First-principles data

According to HSE, a neutral tellurium vacancy in Cu₃TaTeS₃ [R3m] (Te-rich growth conditions) has a defect formation energy of 3.44 eV.
At the r²SCAN level, La₂₃ZrAl₇₂ [P6̄m2] shows a volumetric mass density of 4.08 g/cm^3, a decomposition energy (negative if stable) of 11 meV atom⁻¹, a cohesive energy (E_coh) of 4.17 eV/atom and a density of states at the Fermi level of 0.36 per eV per atom.
At the r²SCAN level, Nb₃Te₂ [I4/mmm] shows a volumetric mass density of 7.60 g/cm^3, a decomposition energy (negative if stable) of 1 meV atom⁻¹, a cohesive energy (E_coh) of 5.16 eV/atom and a density of states at the Fermi level of 0.50 per eV per atom.
According to BEEF-vdW, alpha-Al₄SiC₄ (compare: mixture) has a formation energy calculated with the BEEF-vdW functional of -0.082 eV/atom, a BEEF-vdW ensemble spread in E_form of 0.203 eV/atom, a spread in the energy relative to the mixture of competing phases of 4 meV atom⁻¹ and an ensemble fraction with E < E(competing-phase mixture) of 0.00 %.
At the r²SCAN level, Th₂Mo₂C₃ [C2/m] shows an average volume per atom of 16.0 Å3/atom.
At the the study of a defect (r2SCAN, against HSE06's band edges) level, silver in an interstitial position in Ca₆Sn₂O [Fm3̄m] shows a defect formation energy E_f (EF at midgap, most favorable chemical potentials) of 2.11 eV and a formation energy of the interstitial with the Fermi level at midgap, referenced to the pure element of 1.39 eV.
At the r2SCAN+rVV10 level, Y3SbTe2 [C2/m] shows an average volume per atom of 29.2 Å3/atom.
At the r²SCAN level, the Cu₂NiO₃ (100) surface [Pmmn] shows a γ_surf of 1.16 J m-2.
At the r²SCAN level, YNiGa₄ [Cmcm] shows a formation enthalpy of -0.56 eV/atom.
According to r²SCAN, the GeSCl₂ (102) surface [Pnna] has a γ_surf of 0.02 J m-2.
At the G0W0 from r2SCAN level, ilmenite NaBiO₃ [R3̄] shows a computed fundamental band gap from G₀W₀ of 3.03 eV. In the lab, NaBiO3 (R-3) shows a band gap of 2.6 eV.
At the RPBE level, the ScNi₃Si₂ (001) surface [Pmmn] (slab: large) shows a RPBE adsorption energy of H of -0.312 eV.
According to r²SCAN, Mn₃SiC [Cmcm] has an average volume per atom of 10.9 Å3/atom.
According to a search for hops corrected in HSE06 (with a learned potential, which alone relaxed some or all structures), ZrVO₄ [P2/c] (ion: Cu, by: interstitial, directions: 1) has a lowest barrier to long-range interstitial Cu migration with the HSE06 hybrid functional of 0.599 eV.
According to HSE, V3Si2O8 [Cmce] has a largest site-resolved magnetic moment of 2.04 μB, a spontaneous magnetization of 0.00 T and an energy by which FM order is favored over the best competing order of -107 meV per magnetic atom.
According to DFT-LDA, a neutral Ni vacancy in Zr4Ni3Ir [Pmm2] has a change in net magnetic moment per vacancy of 0.00 μB.
At the revTPSS level, Sc₃GeN₂ [P6₃/mmc] shows a magnetization M of 0.00 μ_B/atom.
At the r²SCAN level, LaRhIn₂ [Cmcm] shows a shear modulus μ of 29 GPa and a Young's modulus (Y) of 77 GPa.
At the r²SCAN level, La₃Rh₇Pd₂ [R3̄m] shows a shear modulus μ of 47 GPa and a Young's modulus (Y) of 128 GPa.
According to r²SCAN, the Li₅InSn (112̄0) surface [R3m] has an E_vac − EF of 3.62 eV.
According to r²SCAN, FePt₂ [I4/mmm] has a magnetization M of 1.30 μ_B/atom.
According to r²SCAN, Ti₃IrN [Imma] (face: (1 2 1)) has a (121) surface energy (lowest-energy termination) of 2.35 J m-2 and a work function of the most stable (121) termination of 2.85 eV.
According to r²SCAN, Ga₂₄WB₇N₃₂ [P1] has a formation enthalpy of -0.55 eV/atom.
According to the study of a defect (r2SCAN, against HSE06's band edges), Fe on V's site in scheelite-type YVO4 [I41/a] has a defect formation energy E_f (EF at midgap, most favorable chemical potentials) of 1.47 eV.